Computed values

Q: What does r²SCAN+D3(BJ)-ATM give for SbO2IF8 (space group P21/c) (at 2 GPa)?
A: The calculated Eg is 3.4 eV.

Q: What does HSE06 give for La3CdO (space group Pm-3m)?
A: The calculated Eg is 0.0 eV.